Calculated properties

Calculations on a mercury atom occupying an aluminum lattice site in fluorite-type platinum dialuminide (Fm-3m) (1 out of 16) with LAK (remark: doubtful: it includes the strain energy of another functional's geometry) yield an energy of substitution of 2.6 eV. With r2SCAN, we obtain for the (010) surface of Nb3As2P (Imm2) (5.1 Å film) an avg. NN distance r$_{NN}$ of 2.522 Å, an extent of the slab's atomic coordinates along the surface normal of 3.694 Å and a smallest interatomic separation of 2.453 Å. With PET-OMat-S (machine-learned potential), we obtain for SbSc$_{2}$Te (P6$_{3}$/mmc) a Voigt–Reuss–Hill shear modulus of 35.45 GPa, an E$_{Hill}$ of 89.67 GPa, a C11 of 97.43 GPa, a C12 of 41.41 GPa, a C13 of 48.13 GPa and a C33 of 101.9 GPa. With MGGAC, we obtain for the (11-20) surface plane of AlGaLaPd (R3m) (6.4-Å-thick slab) an average DOS within approximately ±0.2 eV of the Fermi level of 0.799 states/eV per atom.